Calculated properties

With PBEsol, we obtain for AuScSr2O6 (No. 225) (under an applied pressure of 9 GPa) (remark: doubtful) a hole conductivity effective mass (directional harmonic mean) of 1.983 m_e.
With PBEsol, we obtain for La3AsS3 (No. 11) (uniaxial strain ∥ [001]: +1.6%, transverse dimensions constant) (remark: doubtful: the gap is so narrow that the bands may be inverted) a hole conductivity effective mass (directional harmonic mean) of 0.827 m_e.
Calculations on Bi2Ba2O5 (No. 46) with SCAN yield a hole conductivity effective mass (directional harmonic mean) of 0.308 m_e.
With rev-vdW-DF2, we obtain for Bi2Sb2STe5 (No. 160) (uniaxial strain ε = -1% along [11-20]) (remark: doubtful: the gap is so narrow that the bands may be inverted) a hole conductivity effective mass (directional harmonic mean) of 0.152 m_e.
Calculations on Bi2GeO5 (Cmc21) (-1% biaxial strain in the (100) plane) with r²SCAN yield a hole conductivity effective mass (directional harmonic mean) of 1.526 m_e, a strain-induced change in total energy of 1.308 meV/atom and a mean in-plane stress (negative in compression) of -1.160 GPa.
With r²SCAN, we obtain for CsSbTe2 (No. 160) ([0001], [11-20] shear strain component = +3.6%) (remark: doubtful) a hole conductivity effective mass (directional harmonic mean) of 1.355 m_e.
Calculations on NS (No. 14) with r2SCAN+D3(BJ) (remark: doubtful) yield a hole conductivity effective mass (directional harmonic mean) of 2.384 m_e.
With mBEEF, we obtain for ZnAsP (No. 24) a hole conductivity effective mass (directional harmonic mean) of 0.260 m_e.
With SCAN, we obtain for PtHf3S7Se (No. 156) a hole conductivity effective mass (directional harmonic mean) of 0.319 m_e.
Calculations on HfSSe (P63mc) with r²SCAN yield a hole conductivity effective mass (directional harmonic mean) of 0.337 m_e.
Calculations on ZrCaO3 (No. 167) with N12 yield a hole conductivity effective mass (directional harmonic mean) of 0.803 m_e.
Calculations on ZnGe2O5 (No. 2) with PBEsol yield a hole conductivity effective mass (directional harmonic mean) of 2.571 m_e.
Calculations on SrIn2O4 (Ama2) (-0.75% biaxial strain in the (001) plane) with PBEsol yield a hole conductivity effective mass (directional harmonic mean) of 1.126 m_e, a strain-induced change in total energy of 0.820 meV/atom and a mean in-plane stress (negative in compression) of -0.863 GPa.
Calculations on TiHfO4 (No. 129) (with the lattice vectors of HfZrO4) with LAK (remark: doubtful) yield a hole conductivity effective mass (directional harmonic mean) of 0.682 m_e.
With PBEsol, we obtain for SrBa3Ge2O6 (No. 164) (-1% (10-10) biaxial strain) a hole conductivity effective mass (directional harmonic mean) of 1.052 m_e, a strain-induced change in total energy of 0.657 meV/atom and a mean in-plane stress (negative in compression) of -0.649 GPa.
Calculations on AlGa4BAs6 (No. 156) with MGGAC yield a hole conductivity effective mass (directional harmonic mean) of 0.215 m_e.